Simulation summary

* MgSeTe (75% Te)/MgSSe (81.25% Se) heterostructure on a (001) GaSb substrate: HSE06 + SOC electron barrier from the first layer into the second -0.390 eV, hole barrier from the first layer into the second 1.01 eV, calculated first layer's gap 2.76 eV, calculated second layer's gap 3.38 eV
* GaN/AlGaN (68.75% Al) heterostructure on a (101̄0) GaN substrate: HSE06 + SOC electron barrier from the first layer into the second 0.693 eV, calculated first layer's gap 3.22 eV, calculated second layer's gap 4.28 eV
* In0.1875Al0.125Ga0.6875As/Al0.25Ga0.75As0.8125Sb0.1875 on GaAs(001): HSE06 + SOC electron barrier from the first layer into the second 0.287 eV, hole barrier from the first layer into the second -0.148 eV, calculated first layer's gap 1.23 eV, calculated second layer's gap 1.37 eV
* GaN/In0.0625Al0.9375N on In0.0625Ga0.9375N(0001): HSE06 + SOC electron barrier from the first layer into the second 0.990 eV, calculated first layer's gap 3.15 eV, calculated second layer's gap 4.59 eV
* In₀.₅Al₀.₁₈₇₅Ga₀.₃₁₂₅As/InAlAs (18.75% In) heterostructure on a (001) InP substrate: HSE06 + SOC electron barrier from the first layer into the second 0.581 eV, hole barrier from the first layer into the second 0.242 eV, calculated first layer's gap 0.931 eV, calculated second layer's gap 1.75 eV
* GaAsSb (93.75% Sb)/AlAs heterostructure on a (001) In₀.₄₈₇₅Ga₀.₅₁₂₅As substrate: HSE06 + SOC electron barrier from the first layer into the second -0.281 eV, hole barrier from the first layer into the second 1.29 eV, calculated first layer's gap 0.666 eV, calculated second layer's gap 1.67 eV
* InAlP (43.75% In)/InAlP (25% In) heterostructure on a (001) In₀.₂₅Ga₀.₇₅As substrate: HSE06 + SOC electron barrier from the first layer into the second -0.134 eV, hole barrier from the first layer into the second 0.00189 eV, calculated first layer's gap 1.97 eV, calculated second layer's gap 1.84 eV
* GaN/In0.375Ga0.625N on In0.125Ga0.875N(10−10): HSE06 + SOC electron barrier from the first layer into the second -0.762 eV, calculated first layer's gap 2.98 eV, calculated second layer's gap 1.98 eV
* InGaAs (50% In)/InAlAs (37.5% In) heterostructure on a (001) In₀.₃₇₅Ga₀.₆₂₅As substrate: HSE06 + SOC electron barrier from the first layer into the second 0.664 eV, hole barrier from the first layer into the second 0.360 eV, calculated first layer's gap 0.708 eV, calculated second layer's gap 1.73 eV
* In₀.₃₁₂₅Ga₀.₆₈₇₅As₀.₇₅Sb₀.₂₅/Al₀.₈₇₅Ga₀.₁₂₅As₀.₄₃₇₅Sb₀.₅₆₂₅ heterostructure on a (001) InP substrate: HSE06 + SOC electron barrier from the first layer into the second 0.802 eV, hole barrier from the first layer into the second 0.184 eV, calculated first layer's gap 0.495 eV, calculated second layer's gap 1.48 eV
* AlP/GaP0.6875Sb0.3125 on GaAs(001): HSE06 + SOC electron barrier from the first layer into the second 0.649 eV, hole barrier from the first layer into the second -1.08 eV, calculated first layer's gap 1.89 eV, calculated second layer's gap 1.46 eV
* In0.5625Al0.125Ga0.3125As/InP on InP(001): HSE06 + SOC electron barrier from the first layer into the second 0.234 eV, hole barrier from the first layer into the second 0.380 eV, calculated first layer's gap 0.771 eV, calculated second layer's gap 1.38 eV
* InAlAs (93.75% In)/InAlSb (12.5% In) heterostructure on a (110) In₀.₁₂₅Al₀.₈₇₅Sb substrate: HSE06 + SOC electron barrier from the first layer into the second 1.59 eV, hole barrier from the first layer into the second -0.187 eV, calculated first layer's gap 0.0907 eV, calculated second layer's gap 1.49 eV
* β-AlGaO3/β-(Al0.75Ga0.25)2O3 heterostructure on a (010) β-(Al0.75Ga0.25)2O3 substrate: a dielectric-dependent hybrid + SOC electron barrier from the first layer into the second 0.421 eV, calculated first layer's gap 6.50 eV, calculated second layer's gap 7.06 eV
* CdTe/CdMgTe (25% Cd) heterostructure on a (110) CdTe substrate: HSE06 + SOC electron barrier from the first layer into the second 0.650 eV, hole barrier from the first layer into the second 0.485 eV, calculated first layer's gap 1.27 eV, calculated second layer's gap 2.40 eV
* InGaAs (43.75% In)/AlP heterostructure on a (001) GaAs substrate: HSE06 + SOC electron barrier from the first layer into the second 0.0343 eV, hole barrier from the first layer into the second 1.07 eV, calculated first layer's gap 0.784 eV, calculated second layer's gap 1.89 eV